With rev-vdW-DF2//r2SCAN+rVV10, we obtain for the etch reaction HfO2(s) + 4 CH3COOH(g) → Hf(CH3COO)4(g) + 2 H2O(g) of bulk solid phase of HfO2 (space group P21/c) (remark: only r2SCAN+rVV10 has a lab check's verdict) an overall reaction energy per atom removed of 0.27 eV.
Calculations on Nb(NtBu)(NEt2)3 adsorbed on hydroxylated α-Al2O3(0001), with 15.3 bridging OH per nm² (molecular adsorbate, areal density 0.73 nm⁻²) with HSE06-D3//r2SCAN+rVV10 (remark: not checked against measurements) yield an adsorption energy (negative if bound) of -1.37 eV.
With r2SCAN+rVV10, we obtain for the system of one Ne atom and a single unsupported 1H-MoSe2 sheet without defects (in its well within the opening) a distance from the sheet's mid-plane of 0.00 Å, a Bader charge of Ne of -0.12 e, a shortest distance from the guest Ne to the sheet's Mo of 2.18 Å, a widening of the opening (mean in-plane move of the nearest atoms away from the guest) of 0.27 Å, a largest displacement of an atom of the sheet of 0.27 Å and a net spin moment of 0.00 μB.
Calculations on gaseous SiHFBrI (name: bromofluoroiodosilane) with ωB97X-D3(BJ) yield a Si-H distance of 1.467 Å, a Si-F distance of 1.590 Å, a Si-Br distance of 2.186 Å, a Si-I distance of 2.392 Å, a Br-Si-F angle of 108 degrees and a Br-Si-H angle of 110 degrees.
Calculations on the product complex of the gas-phase silylation MoO2(acac)2 + Si2H6 → MoO2(SiH3)(acac) + SiH3OC(CH3)(CHC(CH3)(O)) (singlet; acac: acetylacetonate) with ωB97X-D3(BJ) yield a Si-O distance (bond that the reaction forms) of 1.69 Å and a Si-O Mayer bond order (bond that the reaction forms) of 1.13.
With DFT (PBEsol), we obtain for the Σ3 (110) twist grain boundary in bcc Ta (remark: not checked against measurements) a work of separation of 4.90 J/m².
Calculations on the gas-phase dissociation MoOCl(NMe2)⁺ → MoO(NMe2)⁺ + Cl with ωB97M-V//ωB97X-D3(BJ) (remark: not checked against measurements) yield a dissociation energy at 0 K of 4.10 eV.
Calculations on hydrolytic cleavage of the silicon–oxygen bond of the SiO2 model compound SiF3-OSiH3 by H3O⁺ in aqueous acid (3 added explicit waters, c(etchant) = 1 mol/L, along the associative path) with LC-ωPBE-D3(BJ)/SMD//B3LYP-D4 (remark: this method missed its lab check; probably too high, as the hydronium must stay beside the bond) yield a Gibbs energy barrier at 25 °C (largest rise from the reactants or any minimum reached first) of 69.6 kJ/mol and a log10 of the Eyring rate per bond in s⁻¹ (25 °C, 1 mol/L of etchant) of 0.6.
With r2SCAN + spin-orbit coupling + Boltzmann transport with a constant mean free path, we obtain for tetragonal YIr4B4 (space group P42/n) (r²SCAN geometry) (remark: the same calculation in r2SCAN missed its lab check; so anisotropic that a polycrystal's value can lie far from the mean) an apparent carrier density from the size of the mean Hall coefficient at 295 K of 0.948 ×10²² cm⁻³ and a Hall mobility at 295 K per nm of mean free path of 2.01 cm²/(V s).
Calculations on the gas-phase dissociative electron attachment e⁻ + HfCl4(NHMe2) → HfCl3(NHMe2) + Cl⁻ with r2SCAN-D4//ωB97X-D3(BJ) (remark: not checked against measurements) yield a thermochemical threshold energy at 0 K of 1.54 eV.
With r2SCAN+rVV10, we obtain for the etch step (*O)2SiF2 + COF2(g) → (*O)SiF3 + *OCOF (COF2 breaking the Si-O back bond; once the site has reacted with 1 HF) on α-cristobalite SiO2(101) surface with 4.9 single silanols/nm² (simulation cell of 1.63 nm²) (remark: charges from the smooth valence density) a total Bader charge of the atoms that came from the gas (at the transition state) of -0.27 e and a total Bader charge of the atoms that came from the gas (with the products adsorbed) of -0.30 e.
Calculations on the reaction H(surface) + 1/2 F2(g) → F(surface) + 1/2 H2(g) on Si(100) 2×1 with both atoms of every dimer bearing one H, and F in place of 3.4 H per nm² (surface area of 1.18 nm² per cell) with RPBE//r2SCAN+rVV10 (remark: r2SCAN+rVV10 missed its lab check on metals) yield a mean reaction energy (from zero up to this coverage) of -3.54 eV.
With LAK on r2SCAN geometries, we obtain for an In atom (bonded to 6 O; 3.25 Å from the defect) at interstitial H (charge -1; as H on metal; nearest metals In at 1.9 Å, In at 2.0 Å, In at 2.9 Å, In at 3.0 Å and In at 3.2 Å) in In2O3 in the amorphous state (remark: such values missed their lab check, which had only other elements; a learned potential made the glass; usually not the lowest form at this charge) a quadrupole coupling C_Q of ¹¹⁵In of -296 MHz.
Calculations on the reaction OsS2(g) + e⁻ → OsS⁻(g) + S(g) with CCSD(T)//ωB97X-D3(BJ) (remark: not checked against measurements; some of this molecule's thresholds have a large triples correction) yield a thermochemical threshold energy at 0 K of 2.62 eV.
Calculations on a free-standing (011) slab of monoclinic (P21/c) ZrO2 with 4 cation layers (clean slab) with r2SCAN+rVV10 (remark: not checked against measurements; the k-mesh can miss a band edge) yield an electron affinity (from the bulk band edge, mean of both faces) of 2.18 eV.
With r2SCAN+rVV10, we obtain for isopropoxodimethylaluminium adsorbed on bare Mo(110) (1.12 nm² cell) a change in the cell's dipole moment on adsorption (positive if its positive end points outward) of 0.47 e Å, a change in work function on adsorption of -0.78 eV, a zero-point correction to the adsorption energy of -0.01 eV and a harmonic entropy of adsorption (250 °C, 1 bar) of -231 J/(mol K).
Calculations on gaseous Zr(OH)2 (name: dihydroxozirconium) with ωB97M-V without VV10//ωB97X-D3(BJ) (remark: not checked against measurements; a ground state's spin is unsure) yield a mean static electronic polarizability of 13.6 Å³.
With ωB97M-V//r2SCAN+rVV10, we obtain for the reaction N-H* + Ru(EtCp)2 → N-Ru(EtCp)* + EtCpH (Ru(EtCp)2 = bis(ethylcyclopentadienyl)ruthenium) at a full inhibitor layer of methanesulfonic acid (bound by MeSO3H + NH2* → CH3SO3* + NH3; 3.4 per nm²), less one molecule per cell, on amorphous Si3N4 with 4.3 NH2 and 4.3 NH per 100 Å² of surface (A = 1.16 nm² per cell) (remark: not checked against measurements; its edge-sharing tetrahedra may be unusually reactive; one patch of a glass that a learned potential made; the separated products may be too high; the slab has a lower form) a reaction energy (from the separated reactants to the separated products) of 2.38 eV.
With transition-state theory on RPBE//r2SCAN+rVV10, we obtain for the reaction F* + H* → HF (ligand's removal by adsorbed hydrogen; following HF → F* + H*) on Rh(111) surface, no adsorbates or surface termination groups (A = 0.99 nm² per surface cell) (remark: not checked against measurements; its electronic state is in doubt; r2SCAN+rVV10's magnetism here may be an artefact) a log10 of the rate constant of crossing the barrier in s⁻¹ (100 °C) of 5.3, a log10 of the rate constant of crossing the barrier in s⁻¹ (200 °C) of 7.1, a log10 of the rate constant of crossing the barrier in s⁻¹ (300 °C) of 8.2 and a log10 of the rate constant of crossing the barrier in s⁻¹ (400 °C) of 9.1.
Calculations on a free-standing HfO2 slab (parent phase: tetragonal P42/nmc, orientation: (101), cation layers: 6) (indexed on a 3.6 × 3.6 × 5.2 Å cell, 1×2 cell, bare, doped with 1 Si for Hf per 89 Å² cell, dopants in the second cation layer) with r2SCAN on r2SCAN+rVV10 geometries (remark: not checked against measurements) yield a solution energy (taking up α-cristobalite and giving off monoclinic HfO2) of 0.532 eV per Si and a change on doping in the vacuum-level step (face near the dopants minus far face) of -0.01 eV.
With transition-state theory on optB88-vdW//r2SCAN+rVV10, we obtain for the reaction Ru(chd)(CO)3 → Ru(chd)(CO)2* + CO* (Ru(chd)(CO)3 = tricarbonyl(1,3-cyclohexadiene)ruthenium) at a full inhibitor layer of (dimethylamino)trimethylsilane (bound by SiMe3(NMe2) → SiC5H14N* + ½ H2; 1.9 per nm²), less one molecule per cell, on bare (0001) face of ruthenium (cell footprint 1.57 nm², gas pressure set to 10 Pa) (remark: not checked against measurements; the inhibitors move aside, over an unknown barrier; with estimated vibrations) a log10 of the rate constant of the reaction from the adsorbed state in s⁻¹ (250 °C) of 11.9.
Calculations on subsurface interstitial N under the Al/Ni-terminated NiAl(110) surface (1.4 N atoms/nm², most stable site 2.15 to 4.3 Å deep) with r2SCAN+rVV10 on rescaled rev-vdW-DF2 geometries (remark: the same calculation in rev-vdW-DF2 missed its lab check on pure metals) yield an absorption energy (N taken from gaseous NH3 minus 3/2 H2, negative if exothermic) of 2.25 eV and an energy relative to N on the surface of 1.73 eV.
With rev-vdW-DF2, we obtain for the step from cyclo[CCCH2CH2CCCH2CH2]* and O* (initial state) to cyclo[CCCH2CH2CCCH2CH]* and OH* (final state) on the Ir(211) facet (remark: this method missed its lab check) an activation barrier from the separately adsorbed reactants of 1.60 eV.
Calculations on Ge in place of one Si atom in the top plane of the Mo/Si-terminated tetragonal MoSi2(110) surface with rev-vdW-DF2 (remark: this method missed its lab check on pure metals) yield a substitution energy (Ge taken from solid Ge, Si returned to solid Si) of 0.25 eV and a segregation energy (from the like site 4.5 Å deep, negative if this site is favored) of -0.38 eV.